* amorphous InGaZnO4 (cooled at 3 K/ps), O atom (bonded to 1 In and 2 Ga; 2.28 Å from the defect) at an O vacancy (charge 0; the missing O was bonded to 2 In, 1 Ga and 1 Zn; nearest metals Ga at 1.5 Å, Zn at 1.8 Å, In at 2.0 Å, In at 2.5 Å and Zn at 3.3 Å): r²SCAN (remark: such values missed their lab check; a learned potential made the glass) quadrupole coupling C_Q of ¹⁷O 4.76 MHz, field-gradient asymmetry η 0.61